LDA run on Al3Ga3Te2SeS3 (P31m, no. 157) finished: mean electron effective mass = 0.46 m_e
LDA run on Pb4SeS2Te (C2/m, no. 12) (remark: doubtful: it includes the strain energy of another functional's geometry) finished: formation energy = -0.49 eV/atom
r2SCAN run on Cu2BaTe2 (P-3m1, no. 164) (remark: without LO-TO splitting) finished: highest zone-center phonon frequency = 147 cm-1
PBEsol run on Nb3Ti5 (P4/mmm, no. 123) finished: density of states within about 0.2 eV of the Fermi level = 1.760 states/eV per atom, shear modulus (Hill average) = 21.99 GPa, Young's modulus (Hill average) = 62.56 GPa, elastic constant C11 = 168.3 GPa, elastic constant C12 = 113.3 GPa, elastic constant C13 = 120.0 GPa